Calculations on Si on Hf's site next to a vacancy of O in HfO2 (Pca21) (charge -1, spin 1/2, on the O site with 3 Hf at a mean 2.10 Å, about C1 symmetry, nucleus: O with 3 Hf at 2.08 to 2.12 Å, 2.73 Å from the atom with the most spin) with HSE06 (remark: the electron may be partly the host's own) yield a ¹⁷O principal hyperfine coupling constant (smallest in magnitude) of -25.6 MHz, a ¹⁷O HFC principal value A_ii (second largest in magnitude) of -25.7 MHz, a largest-magnitude principal value of the ¹⁷O hyperfine tensor of -36.2 MHz and a core-polarization contribution to the ¹⁷O isotropic hyperfine coupling constant of 2.31 MHz. Calculations on Ge on Si's site next to Pt on Si's site in diamond cubic Si (Fd-3m) (net spin 1 μB at charge +1 and 0 μB at charge 0) with HISS (remark: the spin is unsure; the pair isn't bound at some charges; the carrier changes its orbital on the way; from an extrapolated curve; such barriers missed their lab check, and real ones can be far lower) yield a hole capture barrier E_b (classical, CCD, initial charge state q = 0) of 0.21 eV. With B3LYP-D4/C-PCM, we obtain for the first intermediate in the aqueous cleavage of the Si-N bond of Si(NH2)3-NH2 (a cluster model of silicon nitride) by HF (2 further explicit waters, etchant at 1 mol/L, associative path; at this point: adduct) a Si–N distance to the leaving group of 1.758 Å, a Si–F distance to the incoming group of 1.714 Å and a new bond–leaving group bond angle of 92 degrees. Calculations on Ge on Y's site next to Si on Y's site in cubic Y2O3 (Ia-3) (charge 0, on the Y site with 6 O at 2.25 to 2.33 Å and the Y site with 6 O at 2.28 Å) with r2SCAN (remark: such values missed their lab check) yield an initial-state O 1s ΔBE referenced to the defect-free host (1 atom, distance to defect center 3.6 Å, algebraic minimum over 2 nonequivalent sites at that distance) of -0.60 eV, an initial-state O 1s core-level binding energy shift relative to the pristine crystal for an atom 3.6 Å from the defect center (higher value of 2 inequivalent site types at that distance) of 0.76 eV, a defect-induced change in the 1s binding energy of one oxygen atom 3.8 Å from the center of the defect (initial-state model, relative to the perfect crystal) of 0.39 eV and a defect-induced change in the 1s binding energy of one oxygen atom 4.4 Å from the center of the defect (initial-state model, relative to the perfect crystal) of -0.74 eV. Calculations on the reaction Rh(C2H4)2(acac)* → Rh(C2H4)(acac)* + C2H4* on Rh(111) precovered with 5.1 C2H5 per nm² (1.57 nm² cell, acac: acetylacetonate) with harmonic transition-state theory on optB88-vdW//rev-vdW-DF2 (remark: the same calculation in rev-vdW-DF2 missed its lab check on clean surfaces' barriers; the barrier may be too high, as the path starts above the reactants' lowest state; no saddle, and the path may rise further; may be too fast, as any rise to the separated fragments isn't counted) yield a log10 of the forward rate constant in s⁻¹ at 200 °C of -3.1, a log10 of the forward rate constant in s⁻¹ at 300 °C of -0.4, a log10 of the forward rate constant in s⁻¹ at 400 °C of 1.5 and a log10(reaction probability per collision from the gas) at 300 °C, site blocking by the layer ignored of -10.2. Calculations on the reactant-complex minimum on the gas-phase potential energy surface for the oxidative addition CoCl2 + HI → CoHCl2I (quartet) with ωB97M-V//ωB97X-D3(BJ) (remark: not checked against measurements) yield a relative enthalpy ΔH at 298 K (isolated reactants taken as zero) of -35.8 kJ/mol. Calculations on a Ta-for-Al substitution in B3 aluminum monophosphide (charge +2) with PBEsol (partly with r2SCAN force constants) + T-matrix (remark: not checked against measurements; the defect's scattering is probably a little low; a charged defect's resonance can depend on the cell's size; from a small supercell, whose images affect the defect strongly) yield a frequency of the lowest phonon-scattering resonance, sharp or broad, determined from scattering phase shifts of 2.1 THz. Calculations on N on O's site in θ-Al2O3 (C2/m) (on the O site with 3 Al neighbours at a mean 1.79 Å, net spin 0 μB at charge +1 and 1 μB at charge 0) with HSE06 + one-dimensional multiphonon theory (remark: a lower electronic state was found; such values missed their lab check badly, and real capture can be far faster) yield a direct multiphonon hole capture cross-section at 300 K, charge state 0 of 3e-16 cm², a direct multiphonon hole capture cross-section at 150 K, charge state 0 of 8.4e-17 cm², a direct multiphonon hole capture cross-section at 450 K, charge state 0 of 7.4e-16 cm², a hole trapping coefficient at 300 K via direct multiphonon emission, trap charge state 0 prior to capture of 1.3e-09 cm³/s and an activation energy of the hole capture cross section near 300 K for charge state 0 of 0.06 eV.